Simulation summary

crystal; functional; remark; ω_max(Γ) [cm⁻¹]
AuCu3-type YSn₃; PBEsol; without LO-TO splitting; 152